Computed values

* KAsF6 in C2/m, no. 12, (001)-oriented surface, t_film = 12.6 Å: PBEsol electron affinity χ 4.16 eV
* Zr5YN6 in C2/m, no. 12, (010)-oriented surface, t_film = 4.9 Å: r2SCAN+SOC (remark: doubtful: it includes the strain energy of another functional's geometry) surface energy 3.17 J/m²
* HgCd3Se2S2 in Amm2, no. 38: WC formation energy per atom -0.53 eV/atom
* TaCo2Al in Fm-3m, As substituting for Al, 1 in 8: PBEsol+DMFT long-time d-shell moment in the paramagnet (maximum over sites) 0.519 μ_B, largest instantaneous d-shell moment m_inst 1.462 μ_B